First-principles data

Task: estimate the MS-B86bl result for intermetallic PdGaSn (F$\bar{4}$3m, #216).
Answer: average DOS within approximately ±0.2 eV of the Fermi level 0.338 states/eV per atom and avg. Fermi velocity v$_F$ 10.53 10⁵ m/s

Q: What does BLYP give for C4 Si2 Ta1 Ti1 (P3m1, #156)?
A: The average DOS within approximately ±0.2 eV of the Fermi level is 0.316 states/eV per atom.

Q: What does vdW-DF-cx give for intermetallic Mn$_2$Fe$_2$PdPt (P2/m, #10) (remark: not the ground state)?
A: The average DOS within approximately ±0.2 eV of the Fermi level is 0.925 states/eV per atom, the spin polarization P close to the Fermi level is -27.32 % and the highest spin moment of any atom is 3.392 μB.

Q: What does PBEsol+SOC give for intermetallic Pt$_5$Tl (Cmmm, #65)?
A: The average DOS within approximately ±0.2 eV of the Fermi level is 0.934 states/eV per atom.